| formula | space group | method | polycrystalline longitudinal sound velocity [km/s] | aggregate shear-wave velocity V_S [km/s] | Debye characteristic temperature from elastic data [K] |
|---|---|---|---|---|---|
| CdLa₃O | Pm3̄m, cubic | SG4 | 4.059 | 2.299 | 259.9 |
| Zr3CN2 | Immm | DFT (PBEsol) | 8.238 | 4.888 | 701.7 |
| In₂LuAlSe₄S₂ | P1, triclinic | DFT (PBEsol) | 4.317 | 2.168 | 254.1 |
| CdMg₂S₂O | Cm, monoclinic | DFT (PBEsol) | 5.183 | 2.369 | 297.2 |
| Hf₂TaSn | Ama2, orthorhombic | DFT (PBEsol) | 3.587 | 1.459 | 181.3 |
| Sr₄Cd₃AgIn₄ | Pm, monoclinic | DFT (PBEsol) | 3.448 | 1.976 | 215.9 |
| Zr3GaC | Pm-3m | PET-MAD-S 1.6 (machine-learned potential) | 6.046 | 3.528 | 442.0 |
| NaCdAs | F-43m | SOGGA | 3.979 | 2.261 | 264.0 |
| HfZrGe₂Sb₂ | Imma, orthorhombic | DFT (PBEsol) | 4.926 | 2.992 | 360.3 |
| Ca4Si2Se7S | Pm | DFT (PBEsol) | 4.068 | 2.235 | 255.0 |
| TaVIr₂O₈ | Immm, orthorhombic | DFT (PBEsol) | 6.393 | 3.111 | 472.6 |
| Co₂PdNi₃As₃ | Amm2, orthorhombic | DFT (PBEsol) | 5.365 | 2.423 | 352.8 |
| GaAlNAs | Cc, monoclinic | DFT (PBEsol) | 6.383 | 3.575 | 472.2 |
| MgZrTa | Cmme, orthorhombic | DFT (PBEsol) | 4.037 | 2.042 | 249.8 |
| Rh₂Co₃Ni | C2/m, monoclinic | DFT (PBEsol) | 6.162 | 3.387 | 495.9 |
| PdPtAu2Cu2In2 | C222 | r2SCAN meta-GGA | 3.758 | 1.469 | 196.6 |